Calculated properties

gallium nitride [P6_3mc, no. 186], interstitial Mg at the ⟨a+c⟩ mixed TD, Burgers vector 1/3⟨11-23⟩, line along [0001], glide plane (1-100), lowest core structure found, one defect per 10.4 Å of line | r²SCAN | d_min(Mg–X) in bulk, X = any neighboring atom, charge state +2 2.04 angstrom | Lowdin charge of Mg, bulk defect in charge state +2 1.74 e
added Mg atom in a-Al2SiO5, charge +2, mean over cells' lowest sites | r²SCAN (remark: this method missed its lab check; a learned potential made the glass) | dNN of Mg 2.07 angstrom
Si [Fd-3m], Mg on Si's site at the Frank partial of interstitial type, Burgers vector 1/3⟨111⟩, line along ⟨110⟩, fault plane (111), core structure: 5/7 ring, with every atom fourfold, one defect per 15.4 Å of line | r²SCAN | Mg nearest-neighbour distance at the dislocation core (q = 0) 2.52 angstrom | Löwdin Q(Mg), core site, charge state 0 1.37 e | distance r from the core center, most stable site, charge state 0 2.2 angstrom | excess Voronoi cell volume in the defect-free core at its preferred segregation site (charge state 0) 5.0 %
ruthenium [P6_3/mmc, no. 194], Mg_Ru at an edge ⟨a⟩ dislocation with a prismatic glide plane, Burgers vector 1/3⟨11-20⟩, line along [0001], glide plane (1-100), one defect per 8.5 Å of line | GGA-PBEsol | Mg nearest-neighbour distance in bulk 2.67 angstrom | Löwdin charge of Mg in the bulk 1.16 e
an extra Mg atom in amorphous SiO2 of ordinary density, built by bond switching, charge +1, mean over cells' lowest sites | r²SCAN (remark: this method missed its lab check; the glass is a bond-switching model) | dNN of Mg 2.06 angstrom
cadmium telluride [F-43m, no. 216], Mg_Cd at the Cd core of the 30° Shockley partial dislocation, Burgers vector 1/6⟨112⟩, line along ⟨110⟩, glide plane (111), core structure: glide set, unreconstructed, one defect per 18.5 Å of line | r²SCAN | d_min(Mg–X) in bulk, X = any neighboring atom, charge state 0 2.8 angstrom | Lowdin charge of Mg, bulk defect in charge state 0 1.36 e | ΔV_rel (bulk, q = 0) -3.0 Å3
interstitial Mg in a-Si:H with 10 at.% H, charge +2, mean over cells' lowest sites | r²SCAN (remark: this method missed its lab check; a learned potential made the glass) | dNN of Mg 2.19 angstrom
added Mg atom in a-Al2O3, charge 0, mean over cells' lowest sites | r²SCAN (remark: this method missed its lab check; a learned potential made the glass; charge or spin leaves the guest in some cells) | dNN of Mg 1.93 angstrom
isolated Mg atom dissolved in compacted a-SiO2, charge +2, mean over cells' lowest sites | r²SCAN (remark: this method missed its lab check; the glass is a bond-switching model) | dNN of Mg 2.01 angstrom
an extra Mg atom in amorphous LaAlO3, charge 0, mean over cells' lowest sites | r²SCAN (remark: this method missed its lab check; a learned potential made the glass; charge or spin leaves the guest in some cells) | dNN of Mg 1.96 angstrom
interstitial Mg in OH-containing a-SiO2 at one OH group per six Si, charge +1, mean over cells' lowest sites | r²SCAN (remark: this method missed its lab check; the glass is a bond-switching model) | dNN of Mg 2.10 angstrom
one extra Mg atom in porous carbon-doped silicon oxide (SiCOH) with two methyl groups for each three Si, charge +1, mean over cells' lowest sites | r²SCAN (remark: this method missed its lab check; the glass is a bond-switching model) | dNN of Mg 2.13 angstrom
zirconium [P6_3/mmc, no. 194], magnesium on a zirconium site at an I2-type (0001) stacking fault | r²SCAN | shortest interatomic distance from Mg at the site adjacent to the fault plane (closest site) 3.204 angstrom | shortest bond length of Mg in the bulk-like region away from the fault 3.178 angstrom | ΔV_rel at a site remote from the fault plane -2.7 Å3
molybdenum [Im-3m, no. 229], substitutional Mg on the Mo site at the 1/2⟨111⟩ 71° mixed dislocation, Burgers vector 1/2⟨111⟩, line along ⟨111⟩, glide plane (110), one defect per 8.1 Å of line | GGA-PBEsol | nearest-neighbor distance of Mg at the dislocation core 2.75 angstrom | Löwdin Q(Mg), core site 1.13 e | lowest-energy site to core center distance 2.3 angstrom | excess Voronoi volume of the lowest-energy site, evaluated in the undecorated dislocation core 12.4 %
cobalt [P6_3/mmc, no. 194], Mg_Co at an edge ⟨a⟩ dislocation with a prismatic glide plane, Burgers vector 1/3⟨11-20⟩, line along [0001], glide plane (1-100), one defect per 8.2 Å of line | RPBE | nearest-neighbor distance of Mg at the dislocation core 2.55 angstrom | Löwdin Q(Mg), core site 1.00 e | m_Hirshfeld(Mg) at the dislocation core 0.09 μB | lowest-energy site to core center distance 1.4 angstrom | excess Voronoi volume of the lowest-energy site, evaluated in the undecorated dislocation core 18.3 %